formula; space group; case; theory; remark; CBM effective mass [mₑ]
Bi2ScAlO6; R3; -; PBEsol; -; 0.55
ordered Mg0.5Zn0.25Cd0.25Te; I-4; -; r2SCAN+D3(BJ); -; 0.16
In2AlGaS2TeSe; Pm; -; TASK; -; 0.39
ZnSc4As4S; R3m; -; r2SCAN; -; 3.95
rock-salt CsF; Fm-3m; +1.6% uniaxial strain along [001]; PBEsol; -; 0.40
YAgTeSe; Cmm2; -; r2SCAN+SOC; -; 0.40
CaAuO2; C2/m; -; r2SCAN+D3(BJ)-ATM; -; 0.39
KHg2InSe4; I222; -; PBEsol+D3; -; 0.21
Cd3HgS2Se2; P3m1; -; PBEsol+D3; doubtful: the gap is so narrow that the bands may be inverted; 0.05
TaIrSi; F-43m; -; r2SCAN; -; 0.27
Ba4PbTe5; I4/mmm; -; r2SCAN; -; 0.22
Ca4AsBiO; I4mm; -; PBEsol; -; 0.23
ordered MgSiP0.5Sb0.5As; C2; -; OFR2; -; 0.29
Al2AsSb; P3m1; -; r2SCAN; -; 0.13
PbCaS2; R-3m; -; WC; -; 0.26
In2Al5P7; I-4m2; -; rMS-RPBEl; -; 0.38